DFT results

LaAgZnGe2 (I-4m2) by DFT-r2SCAN → quadrupole coupling size (Ge) 43.5 MHz, highest NQR line (Ge) 7.15 MHz
Sc$_{5}$Ga$_{2}$Bi$_{2}$ (Cmce, no. 64) by DFT-r2SCAN → mean Bader basin volume (Sc) 12.9 Å³, mean Bader basin volume (Ga) 30.3 Å³, mean Bader basin volume (Bi) 40.8 Å³
ZrTaNi$_{6}$ (P$\bar{6}$m2, no. 187) by DFT-r2SCAN → field gradient Vzz (Zr) -5.11 ×10²¹ V/m², field gradient's asymmetry (Zr) 0.00, quadrupole coupling size (Zr) 21.8 MHz, highest NQR line (Zr) 6.53 MHz, field gradient Vzz (Ta) -12.5 ×10²¹ V/m², field gradient's asymmetry (Ta) 0.00
Ca2Ni16In (R3m) by DFT-r2SCAN → nearest neighbours (Ni–Ni) 2.36 Å, nearest neighbours (Ni–In) 2.47 Å, nearest neighbours (Ca–Ni) 2.84 Å
calcium zirconium trioxide (Pnma, no. 62) by DFT-r2SCAN → computed band gap 4.14 eV
Co4Ni15Zn (P4/mmm) by DFT-r2SCAN → mean Bader charge (Co) 0.22 e, mean Bader charge (Ni) -0.08 e, mean Bader charge (Zn) 0.30 e
LaIrAsO (P4/nmm, no. 129) by DFT-r2SCAN → absorption of a small sphere in water (400 to 700 nm) 11 μm²/μm³, absorption of a small sphere in water (700 to 1350 nm) 6.5 μm²/μm³
CuC$_{10}$N$_{3}$H$_{9}$Cl$_{2}$ (C2, no. 5) by DFT-HSE06 → sizes of the largest moments within atomic spheres (Cu) 0.69 μB
Tl$_{2}$Mn(H$_{2}$P$_{2}$O$_{7}$)$_{2}$·2H$_{2}$O (P$\bar{1}$, no. 2) by r2SCAN+U → mean Bader basin volume (Tl) 31.5 Å³, mean Bader basin volume (Mn) 10.0 Å³, mean Bader basin volume (H) 1.5 Å³, mean Bader basin volume (P) 2.9 Å³, mean Bader basin volume (O) 17.2 Å³
iron thiogallate (P$\bar{3}$m1, no. 164) by r2SCAN+rVV10 → mean Bader basin volume (Fe) 10.6 Å³, mean Bader basin volume (Ga) 12.6 Å³, mean Bader basin volume (S) 26.0 Å³
Y$_{3}$AlO (Cmcm, no. 63) by DFT-r2SCAN → mean Bader charge (Y) 1.25 e, mean Bader charge (Al) -2.18 e, mean Bader charge (O) -1.57 e
HfAs2 (I4/mcm) by DFT-r2SCAN → formation energy -0.81 eV per atom
V$_{2}$(PO$_{4}$)(P$_{2}$O$_{7}$) (P$\bar{1}$, no. 2) by DFT-HSE06 → computed least direct gap 1.42 eV
high-pressure rhombohedral potassium chlorate(V) by r2SCAN shifted to the HSE06 gap → refractive index at long wavelengths 1.61, electronic permittivity 2.58, refractive index at 589 nm 1.62, birefringence at long wavelengths 0.169, birefringence at 589 nm 0.178, Abbe number 56 [experimental value: KClO3 (P21/m): size of the birefringence 0.115 (at 589 nm); KClO3 (monoclinic, P21/m): refractive index 1.409 (at 589 nm, lower of two listed indices)]
Li$_{2}$U$_{4}$W$_{4}$O$_{25}$ (C2/c, no. 15) by DFT-r2SCAN → field gradient Vzz (Li) -0.132 ×10²¹ V/m², field gradient's asymmetry (Li) 0.95, quadrupole coupling size (Li) 0.127 MHz, highest NQR line (Li) 0.073 MHz
scandium monotelluride (P4/nmm, no. 129) by r2SCAN+rVV10 → wavelength (dip in reflectance) 630 nm, reflectance (dip in reflectance) 20 %
MgGeWO$_{6}$ (P$\bar{3}$1c, no. 163) by DFT-r2SCAN → formation energy -2.25 eV per atom
La$_{2}$MgCo$_{5}$B$_{2}$ (P4/mbm, no. 127) by DFT-r2SCAN → resistivity times mean free path along worst axis 45.3 ×10⁻¹⁶ Ω m², spin polarisation of current 46 %
neodymium manganite (Pnma, no. 62) by r2SCAN+U → Curie temperature without 4f moments 167 K, mean field temperature without 4f moments 265 K, Curie Weiss temperature without 4f moments 265 K, magnon bandwidth 72 meV, spin wave stiffness 63 meV Å², exchange stiffness 1.7 pJ/m
Ag$_{3}$As$_{2}$Se$_{4}$ (C2/c, no. 15) by DFT-r2SCAN → states at the Fermi level per eV per atom of its element (Ag 4d) 0.15, states at the Fermi level per eV per atom of its element (As 4s) 0.018, states at the Fermi level per eV per atom of its element (As 4p) 0.078, states at the Fermi level per eV per atom of its element (Se 4p) 0.43
CaLa$_{2}$Pd$_{2}$ (P4/mbm, no. 127) by DFT-r2SCAN → interband ε2 (3 eV) 8.5, interband ε2 (5 eV) 6.8
RbMnInCl$_{4}$ (P2$_{1}$/m, no. 11) by DFT-HSE06 → computed least direct gap 3.46 eV
tetragonal Ti2Co5ZnB2 (#127) by DFT-r2SCAN → states at the Fermi level per eV per atom of its element (Ti 3d) 0.41, states at the Fermi level per eV per atom of its element (Co 3d) 0.33, states at the Fermi level per eV per atom of its element (Zn 3d) 0.020, states at the Fermi level per eV per atom of its element (B 2p) 0.084
Tl$_{2}$WOF$_{5}$ (I4mm, no. 107) by r2SCAN+U+rVV10 → effective density of valence states at 300 K 9.9e+20 per cm³, distance to the next valence band of its spin 1.74 eV, distance to the valence top of the other spin 1.74 eV